Zr$_4$InN$_2$ (Cmcm) by the RPA on the volume (on r2SCAN's orbitals) -> volume in the random-phase approximation 16.35 A^3/atom
MgScAlO$_4$ (P2/m) by r2SCAN+rVV10 -> average volume per atom 10.7 A^3/atom
(110)-oriented VFe surface (Pm$\bar{3}$m) by r²SCAN (remark: on (110), nearest to Fe) -> r²SCAN co-adsorption energy of adjacent H$_2$O fragments -2.31 eV
Ca2Ni3O8 (C2/m) by r2SCAN+U -> particle elongation (Gibbs–Wulff construction) 1.26, equilibrium crystal shape (ECS) flatness 1.174, Wulff area ratio A$_{hkl}$/A$_{total}$ for the dominant form 46 %, weighted surface energy γ̄ (Wulff shape) 1.31 J/m², formation energy ΔE$_f$ for a 5 nm crystallite -1.470 eV per atom, Wadell sphericity of the Wulff polyhedron 0.90